Crystal & System & Functional & Remark & In 3d XPS binding energy shift vs. the mean over In atoms in the defect-free film [eV] \\
\hline
amorphous In2O3 & In atom (neighbours O at 2.13, 2.18, 2.20, 2.25 and 2.29 Å; H at 1.89 Å; nearest metal In at 3.21 Å; 1.89 Å from the defect) at an O vacancy holding one H (charge +1; as H on metal; the missing O was bonded to 4 In; nearest metals In at 2.3 Å, In at 2.4 Å, In at 2.5 Å, In at 2.6 Å and In at 3.5 Å) & LAK ΔSCF on r²SCAN geometries & not checked against measurements; a learned potential made the glass; without the cell's charged background, about 0.2 eV higher per unit of positive charge & -0.02 \\
amorphous InGaZnO4 (cooled at 3 K/ps) & In atom (with a share of the trapped electrons; neighbours O at 2.14, 2.20, 2.21, 2.24 and 2.65 Å; nearest metal In at 2.67 Å; 5.9 Å from the defect) at interstitial H (charge -1; as a hydroxyl; nearest metals Ga at 2.4 Å, Zn at 2.4 Å, In at 2.5 Å, In at 2.8 Å and Ga at 3.3 Å) & HSE06 ΔSCF on r²SCAN geometries & not checked against measurements; a learned potential made the glass; it may ionize in a larger cell; metals trap two of the electrons, and in HSE06 such forms are almost never as stable as charge +1; includes a lasting rearrangement of the glass; without the cell's charged background, about 0.2 eV higher per unit of positive charge & -0.88 \\